According to HSE06, the point defect Pb_Al in α-aluminum(III) oxide in No. 167 (in its lowest form at each charge) (remark: not checked against measurements) has a ΔE^f (q = +1, E_F = E_v, hydrostatic, ΔV/V_0 = -1.5%) of 307 meV, a ΔE^f (q = +1, E_F = E_v, hydrostatic, ΔV/V_0 = +1.5%) of -298 meV, a formation energy at -2% (001) biaxial strain relative to the unstrained crystal, charge state +1, Fermi level at the valence band maximum of 790 meV, a formation energy at +2% (001) biaxial strain relative to the unstrained crystal, charge state +1, Fermi level at the valence band maximum of -525 meV, a ΔE^f (q = +1, E_F = E_v, σ ∥ [100], ε = -1%) of 136 meV and a ΔE^f (q = +1, E_F = E_v, σ ∥ [100], ε = +1%) of -95 meV.

At the optB88-vdW on rev-vdW-DF2 geometries level, an ordered monolayer of the amine C10H6F17N (R-NH2 → RNH2*, R = 1H,1H,2H,2H-perfluorodecyl) on pristine m-ZrO2(-111) (2.25 molecules per nm², 1 per cell) (remark: this kind of calculation missed its lab check; such changes were mostly too negative) shows a coating-induced vacuum level shift without band bending of -0.63 eV.

According to r2SCAN, a Ga atom (bonded to 4 O; 3.99 Å from the defect) at an O vacancy holding one H (charge +1; as H on metal; the missing O was bonded to 4 In; nearest metals In at 2.1 Å, In at 2.3 Å, In at 2.5 Å, In at 2.6 Å and Ga at 3.3 Å) in amorphous In-Ga-Zn oxide (In:Ga:Zn = 4:1:1) (remark: not checked against measurements; a learned potential made the glass; without the cell's charged background, about 0.2 eV higher per unit of positive charge; with the core hole its sign may differ) has an initial-state contribution to the Ga 1s binding energy shift from the average over Ga atoms in the defect-free film of -0.04 eV and an initial-state ΔBE(Ga 1s) vs. the same atom without the defect of 0.08 eV.

At the r²SCAN+rVV10 level, the reaction SiH2Cl2(g) → SiH2Cl* + Cl* (dissociative adsorption; SiH2Cl goes to the N atom and Cl to the Al atom) at two bonded surface atoms (bare Al and bare N) on bare AlN (11-20) surface (1.07 nm² cell) (remark: charges from the smooth valence density) shows a total Bader charge of the atoms that came from the gas, with the products adsorbed of -0.15 e.

According to r2SCAN, the P_Si–V_Hf complex in hafnon (hafnium(IV) silicate) (charge -3, C2v symmetry, local vibrational mode: the 2nd highest of 2) (remark: its lab check passed, but had no case like this; may lie within the host's longitudinal optical band) has a harmonic vibrational frequency of 1154 cm^-1.

According to HSE06-D3(BJ)//r²SCAN+rVV10 with a ωB97M-V cluster correction, the etch step (*Ge)2(*GeH)Ge• + CF4(g) → (*Ge)2(*GeH)GeF + CF3(g) (the dangling bond taking F from CF4) on Ge(100)-(2×1), with one H on each dimer atom (1.28 nm² cell) (remark: r2SCAN+rVV10 missed its lab check on barriers; semilocal DFT tends to lower or remove radicals' barriers) has an energy barrier from the adsorbed reactants to the transition state of 1.98 eV, a transition state energy E_TS referenced to the free reactants of 1.82 eV, a backward barrier from the surface-bound products of 1.14 eV and an overall energy barrier (largest increase from any state to a subsequent one, including desorption) of 1.98 eV.

According to HSE06, interstitial O near the a-HfO2/a-InGaZnO4 interface (4.5 Å into the amorphous InGaZnO4 from interface 2, bonded to 2 O at charge +2, bonded to 1 In + 2 Zn at charge -2) (remark: one site in one model) has a total spin moment in charge state +2 of 0.00 μ_B, a d_min of the O atom (bond to O, q = +2) of 1.401 Å and an IAO-based partial atomic charge on O at total charge +2 of -0.01 e.

At the rev-vdW-DF2 with HSE06 band edges level, interstitial C in Ga7AlAs8 in F-43m (an ordered alloy, with the pure elements as reservoirs) (remark: a lower state may be missing; not checked against measurements) shows a defect formation enthalpy with the Fermi energy at midgap of 4.63 eV and a thermodynamically stable charge state at E_F = E_VBM + E_g/2 of 0.00 e.